First-principles data

According to hybrid DFT (HSE06), monoclinic CrGaO$_{3}$ in C2/m, no. 12 has a calculated band gap E$_{g}$ of 4.54 eV.
At the HSE06+D3 level, rhombohedral RbGeP in R3m, no. 160 shows a calculated band gap E$_{g}$ of 1.24 eV.
At the DFT (r2SCAN) level, rhombohedral Cu$_{3}$AgI$_{4}$ in R3m, no. 160 shows a net magnetization of 0.00 μ_B/atom.
At the r2SCAN+rVV10 level, the rhombohedral InYTe$_{2}$ (0001) surface in R$\bar{3}$m, no. 166 shows an E$_{vac}$ − E$_{VBM}$ of 3.88 eV.
According to r2SCAN+rVV10, the (001) surface of HgCd3Zn2Te2Se4 in P-4m2 has a γ$_{surf}$ of 0.31 J/m^2.
At the hybrid DFT (HSE06) level, tetragonal Bi$_{2}$CaO$_{6}$ in I4/m, no. 87 shows a calculated E$_{g}$ (direct) of 1.99 eV.
According to DD-r2SCANH with spin-orbit coupling, rhombohedral Mg$_{2}$Y$_{2}$B$_{2}$N$_{5}$Cl in R$\bar{3}$m, no. 166 has a calculated band gap E$_{g}$ of 3.65 eV.
At the DFT (r2SCAN) level, V3Ni9Cu2Zn2 in P21/m shows a crystal density of 8.69 g/cc, a ΔE vs. competing phases of 33 meV atom⁻¹, a cohesive energy of 4.34 eV per atom and a Fermi-level density of states of 0.54 per eV per atom.